Si(100)-(2×1), with one F on each dimer atom, O atom (bonded to C and Al, and to Si of the surface) of intact adsorbed AlMe2(OiPr), coverage 0.85 per nm²
functional: r²SCAN+rVV10
remark: at best metastable, as a reacted form is lower
bond length O-C: 1.53 Å
bond length O-Al: 1.89 Å
bond length O-Si (to the surface): 1.76 Å
height above the adsorbate-free surface's top heavy atom: 0.4 Å

clean Cu(111), O atom (in C6H5CoO; bonded to C) of the adsorbed product of the step CoCp(CO)2 → Co(C5H5)(CO)* + CO*, coverage 1.14 per nm²
functional: r²SCAN+rVV10
remark: not fully relaxed in its magnetic state; the product may have lower forms
bond length O-C: 1.17 Å
height above the adsorbate-free surface's top heavy atom: 2.6 Å